| compound | space group | system | method | remark | result |
|---|---|---|---|---|---|
| cubic Cu3Pd | Pm-3m, No. 221 | (111) superlattice intrinsic stacking fault, rigid-body shift (1/3)[-1-12] | LDA on r2SCAN geometries | the same calculation in r2SCAN missed its lab check | planar fault energy -24.0 mJ/m² |
| elementary step Ir(acac)2* → Ir(CH3C(O)CC(CH3)O)(acac)* + H* over Ir(211) | - | acac: acetylacetonate | r2SCAN+rVV10//rev-vdW-DF2 | this method puts whole depositions too far uphill | reaction energy relative to isolated adsorbed species, without coadsorbate interactions -0.63 eV |
| bixbyite In2O3 | Ia-3 | Pt on In's site, S6-symmetric In site, charge +1, no free-carrier scattering, 1e20 defects/cm³ | PBEsol (partly with r2SCAN force constants) + T-matrix and Boltzmann transport | the same calculation in r2SCAN missed its lab check on dopants that give free carriers; the defect's scattering is probably a little low | average phonon-defect relaxation rate 1/τ at 0.5 THz, force-constant change only 0.022 ns⁻¹; average phonon-defect relaxation rate 1/τ at 1 THz, force-constant change only 0.30 ns⁻¹; average phonon-defect relaxation rate 1/τ at 1.5 THz, force-constant change only 1.3 ns⁻¹; average phonon-defect relaxation rate 1/τ at 2 THz, force-constant change only 3.8 ns⁻¹; average phonon-defect relaxation rate 1/τ at 3 THz, force-constant change only 25 ns⁻¹; average phonon-defect relaxation rate 1/τ at 4 THz, force-constant change only 37 ns⁻¹ |
| interstitial Te inside the layer in free-standing monolayer GaTe | - | - | r2SCAN+rVV10 | the same atoms are lower as another defect; such values missed their lab check | (0/+) defect level above the top of the valence band -0.15 eV; (0/+) defect level below the bottom of the conduction band 2.00 eV; vacuum-referenced (+1/0) charge transition level -5.69 eV; (2-/0) defect level above the top of the valence band 2.05 eV; (2-/0) defect level below the bottom of the conduction band -0.20 eV; vacuum-referenced (0/-2) charge transition level -3.49 eV |
| a-InGaZnO (In:Ga:Zn = 2:3:1) | - | Ga atom (bonded to 4 O and 1 H; to 4 O without the defect; 1.75 Å from the defect) at an O vacancy holding one H (charge -1; as H on metal; the missing O was bonded to 1 In and 2 Ga; nearest metals Ga at 1.6 Å, Ga at 2.2 Å, In at 2.5 Å, Ga at 2.7 Å and Ga at 3.5 Å) | HSE06 on r2SCAN geometries | such values missed their lab check; a learned potential made the glass; it may ionize in a larger cell; metals trap two of the electrons, and in HSE06 such forms are almost never as stable as charge +1 | gallium-71 quadrupolar coupling C_Q -15.6 MHz |
| B20 rhodium monogermanide | - | r2SCAN-relaxed structure | r2SCAN + Boltzmann transport with a constant mean free path | not checked against measurements | three-axis average of the transverse orbital MR at a field-mean free path product of 100 T nm 1.6 %; three-axis average of the transverse orbital MR at a field-mean free path product of 1000 T nm 110 %; longitudinal orbital MR (three-axis average, field × mean free path = 100 T nm) 0.37 %; longitudinal orbital MR (three-axis average, field × mean free path = 1000 T nm) 11 % |
| gas-phase dissociative electron attachment e⁻ + 2-C4F8 → CF3CFCCF3⁻ + F | - | parent molecule: (E)-octafluoro-2-butene | ωB97M-V//ωB97X-D3(BJ) | not checked against measurements | thermodynamic threshold energy at 0 K 1.76 eV |
| reaction Ni(CH3N(CH3)CH2C(CH3)O)(dmap)* → Ni(dmap)* + CH3N(CH3)CH2C(CH3)O* on Ni-terminated δ-Ni2Si(100) (axes b < a < c) | - | dmap: 1-dimethylamino-2-propoxide | optB88-vdW//rev-vdW-DF2 | the same calculation in rev-vdW-DF2 missed its lab check; the surface itself rearranges; the barrier may be too low, as DFT didn't follow the whole path; the barrier may be far too high, as the path may not begin at the reactant's lowest pose | activation barrier relative to the adsorbed reactant 0.37 eV |
| gaseous OsO2 | - | name: osmium dioxide | B2GP-PLYP-D3(BJ)//ωB97X-D3(BJ) | the singlet is spin-contaminated, so the true gap is probably about twice this | E(singlet) − E(triplet) 0.27 eV |
| C at an interstitial site in the Σ3(111)[1-10] symmetric tilt grain boundary of bcc W | - | 1 C atom per 0.17 nm² of GB, loaded normal to the GB at 0 K, lateral dimensions fixed, 30-site bicrystal, minimum width 4.5 Å, GB spacing 14 Å, strain relative to the clean bicrystal length, tension positive | r2SCAN | - | normal stress σn (ε = 0%) -3.2 GPa; normal stress σn (ε = 3%) 11.2 GPa; normal stress σn (ε = 6%) 22.2 GPa; normal stress σn (ε = 9%) 30.1 GPa; normal stress σn (ε = 12%) 35.2 GPa |
| one W atom on free-standing monolayer 1H-WSe2 with a vacancy of one W and three of its Se neighbours (cut from the upper face) | - | - | rev-vdW-DF2 on r2SCAN+rVV10 geometries | not checked against measurements; a trap on the path costs more to leave; from below, a trap on the path costs more to leave; leaving the opening costs more | activation energy for passing through the sheet from above, starting from the landing site 0.78 eV; through-sheet diffusion barrier from below, starting at the landing site 0.10 eV |
| cyclo[C(CC)CCH(O)CCHCH] adsorbed on Mo(111) | - | - | rev-vdW-DF2 | - | total net Bader charge summed over the adsorbate atoms -3.25 e; change in work function due to adsorption of one adsorbate per 1.2 nm² -0.11 eV; largest harmonic frequency of the adsorbed species 3102 cm⁻¹ |
| Ta adatom on bare AlN(10-10) | - | - | transition-state theory on HSE06//r2SCAN+rVV10 with r2SCAN+rVV10's prefactor | the same calculation in r2SCAN+rVV10 missed its lab check on barriers; assumes that the spin changes freely along the path | site-to-site jump frequency per path along the easiest direction at 25 °C 10 s⁻¹; site-to-site jump frequency per path along the easiest direction at 100 °C 2300 s⁻¹; site-to-site jump frequency per path along the easiest direction at 250 °C 1.1e+06 s⁻¹; site-to-site jump frequency per path along the easiest direction at 400 °C 3.4e+07 s⁻¹ |
| orthorhombic rhodium monosilicide | Pnma, No. 62 | bound H–vacancy pair, with the vacancy on the Si site, | PBEsol on rescaled r2SCAN geometries | not checked against measurements | base-10 logarithm of the number of vacancies per host atom needed to bind half of the hydrogen atoms at 100 °C -15.7; base-10 logarithm of the number of vacancies per host atom needed to bind half of the hydrogen atoms at 400 °C -8.8; base-10 logarithm of the number of vacancies per host atom needed to bind half of the hydrogen atoms at 800 °C -5.6 |
| cubic elemental silicon | Fd-3m, No. 227 | under uniaxial strain perpendicular to (111), in-plane lattice parameters fixed | RPBE | - | true stress σ at a tensile strain of 18% 18.0 GPa; true stress σ at a tensile strain of 21% 17.4 GPa |
| amorphous In-Zn oxide (In:Zn = 1:1) | - | H atom (of a hydroxyl; nearest O at 0.978 and 1.81 Å; its O has In at 2.12 Å (which has 5 O), In at 2.18 Å (5 O)) at an O vacancy holding two H (charge +2; as one H on metal and a hydroxyl; the missing O was bonded to 3 In and 1 Zn; nearest metals Zn at 1.9 Å, In at 2.2 Å, In at 2.2 Å, In at 2.7 Å and Zn at 3.3 Å) | r2SCAN | such values missed their lab check, which had only other elements; a learned potential made the glass; the structure isn't a minimum in HSE06 | ²H quadrupole coupling constant C_Q 0.249 MHz; EFG asymmetry parameter η 0.07 |
| CHNH2* → NH2* + CH* on Si-terminated IrSi(011) (lattice parameters b < a < c) | - | - | RPBE//rev-vdW-DF2 | - | activation barrier relative to the adsorbed reactant 0.46 eV |
| clean, flat Al-terminated B32-LiAl(111) surface | - | cleavage plane chosen to leave the surface layer 0.92 Å above the adjacent (Li) layer, primitive (1×1) cell | LAK + Boltzmann transport | the same calculation in r2SCAN missed its lab check on pure metals | 1 - p (0 for a specular surface) 0.734; resistivity size-effect coefficient per surface, Δρ × t, thick-film limit 71.21 μΩ cm nm; complement of the specularity parameter, 1 - p, before structural relaxation (0 for specular scattering) 0.740; Δρ·d per surface, thick-film limit, p = 0 97.07 μΩ cm nm |
| second transition state in the aqueous cleavage of the Si-Si bond of Si(OH)F-Si on an edge of a ten-atom cage cut from silicon and capped with H, as on a (100) face (a cluster model of silicon) by water | - | 3 further explicit waters, in pure water, direct path with no adduct; at this point: 2 H transfers | ωB97M-V/SMD//B3LYP-D4 | - | IAO charge on the central Si atom 1.61 e; IAO charge on the leaving Si -0.23 e |
| a-InGaZnO (In:Ga:Zn = 1:1:4) | - | 48 Zn atoms, pristine, quenched model 2 | r2SCAN | not checked against measurements; a learned potential made the glass | rms deviation of per-atom initial-state Zn 1s shifts from their mean 0.25 eV; lowest initial-state Zn 1s BE shift relative to the site average -0.47 eV; initial-state EB,max − ⟨EB⟩ for the Zn 1s level of these atoms 0.55 eV |
| tetragonal ReGa3 | P4_2/mnm, No. 136 | r2SCAN-relaxed structure | r2SCAN | - | Sharvin conductance per unit area through the (001) plane 0.238 ×10¹⁵ S/m²; Sharvin conductance per unit area through the (100) plane 0.240 ×10¹⁵ S/m²; Sharvin conductance per unit area through the (110) plane 0.225 ×10¹⁵ S/m²; Sharvin conductance per unit area through the (101) plane 0.240 ×10¹⁵ S/m²; Sharvin conductance per unit area through the (111) plane 0.239 ×10¹⁵ S/m² |
| SiCl4 adsorbed on the clean Ru(10-10) surface | - | coverage 1.09 per nm², reacted: split into SiCl2 (on Ru) and 2 × Cl (on Ru), 2 Si-Cl bonds opened | rev-vdW-DF2 | the same calculation in r2SCAN+rVV10 missed its lab check; other products may be lower | reactive adsorption energy E_ads vs. gas-phase adsorbate (more negative = stronger binding) -4.26 eV |
| free-standing (-111) slab of monoclinic (P21/c) Hf0.5Zr0.5O2 with 3 cation layers | - | alternating Hf and Zr planes, 4 O per surface per 44 Å² cell replaced by 2 F each | r2SCAN+rVV10 | not checked against measurements | mean bond length of F bound to 3 cations (inside the film) 2.31 Å; mean Bader charge of F bound to 3 cations (inside the film) -0.80 e |
| bare Co(0001) | - | Mo atom (in Cl3MoO; bonded to O and 3 Cl, and to Co of the surface) of the adsorbed product of the step MoOCl4 → MoOCl3* + Cl*, coverage 1.19 per nm² | RPBE ΔSCF on r2SCAN+rVV10 geometries | its lab check passed, but had no case like this; its calibration, in a metal, may not carry over; the product may have lower forms; about the mean of a spin-split line; less sure for a transition metal in a compound | Mo 3d5/2 binding energy (referenced to the Fermi level, calibrated to one measured line) 228.58 eV |